Simulation summary

ordered CaAs0.25P2.75 [P1] ((100) biaxial strain, ε = +1%) was studied in HSE06 hybrid DFT, where its calculated direct band gap equals 1.932 eV. Cs2PoBrCl5 [I4mm] ((100) biaxial strain, ε = +1%) was studied in r2SCAN meta-GGA, where its calculated band-gap energy equals 3.44 eV. ordered Sn0.1Si0.9 [I-4] (in the unit cell of GeSi9) was studied in B1WC, where its calculated direct band gap equals 1.873 eV. Within DFT (PBEsol), Sr2Ag3Al [Cm] (remark: without LO-TO splitting) is found to have a highest optical phonon frequency at Γ of 233 cm-1.